Simulation summary

Within RPBE//r2SCAN+rVV10, the reaction Al(hfac)3* → Al vacancy + Al(hfac)3(g) at a top Al atom (originally bonded to 5 F) on amorphous AlF3 (1.39 nm² cell) (remark: not checked against measurements; a state may be metastable; crowded by its periodic images; one site of one small amorphous model) is found to have an E_des(etch product) of -0.76 eV.